Simulation summary

Within rev-vdW-DF2, the reaction MoH2Cp2* → MoHCp2* + H* on Mo(110) precovered with 4.6 H per nm² (1.75 nm² cell) is found to have a breaking Mo-H bond distance at the TS of 2.44 Å, an imaginary frequency of the transition state (magnitude, rigid slab) of 327 cm^-1, a net QTAIM charge on the adsorbate in the transition state of -1.43 e and a ZPVE correction to the forward barrier height of -0.08 eV.